When an O atom (neighbours Ga at 1.85 Å (which has 4 O), Ga at 1.86 Å (4 O), In at 2.21 Å (5 O); 2.96 Å from the defect) at an O vacancy holding one H (charge +1; as H on metal; the missing O was bonded to 2 In and 1 Ga; nearest metals Ga at 2.0 Å, In at 2.1 Å, In at 2.7 Å, Ga at 3.0 Å and Zn at 3.3 Å) in amorphous InGaZnO4 of low density (5.53 g/cm³) is calculated with r²SCAN ΔSCF (remark: not checked against measurements; a learned potential made the glass; without the cell's charged background, about 0.2 eV higher per unit of positive charge), the O 1s BE shift vs. mean O BE of the defect-free film is 0.24 eV.